Calculated properties

BaYPt2Zn2 (P-3m1), (10-11) surface, ending in Pt over Zn
functional: r2SCAN
work function: 3.45 eV

YTi2Al4 (I4/mmm), (110) surface, ending in YAl2 over Al
functional: r2SCAN
work function: 3.92 eV

La2MgPd2 (P4/mbm), (110) surface, ending in La over 2 Mg
functional: r2SCAN
work function: 2.86 eV

Y₈SiSe₄S₃ (R3̄m, #166), (101̄1) face, outermost layer 2 Y, subsurface SiSe₂S
functional: r2SCAN
work function: 2.70 eV

B6C (R-3m), (10-11) surface, ending in 2 B over 2 B and C
functional: r2SCAN
work function: 4.79 eV

Ca₃Ir₄Si₄ (calcium iridium silicide) (I4̄3m, #217), (100) face, outermost layer 3 Ca, subsurface 2 Ir
functional: r2SCAN
work function: 2.84 eV

Ca2Ir3PdGa4 (P-4m2), (101) surface, ending in half a plane of Ca over PdGa
functional: r2SCAN
work function: 3.22 eV

orthorhombic NiTiSi, (100) face, outermost layer half a layer of Ti, subsurface Ti
functional: r2SCAN
work function: 3.25 eV

Ba₂MnIr₃O₁₂ (barium manganese iridium oxide) (R3̄m, #166), (101̄1) face, outermost layer 1.5 O (out of 2 O), subsurface 3 O
functional: r2SCAN
work function: 6.91 eV

Ca₄Fe₉O₁₇ (calcium iron oxide) (C2, #5), (100) face, outermost layer FeO, subsurface 2 O, FeO and CaO
functional: r2SCAN
work function: 4.55 eV

Al₄Ti₈CO₃ (P3̄m1, #164), (0001) face, outermost layer Ti, subsurface C
functional: r2SCAN
work function: 4.69 eV

ThNiIn intermetallic (P6̄2m, #189), (101̄0) face, outermost layer In, subsurface Ni
functional: r2SCAN
work function: 4.22 eV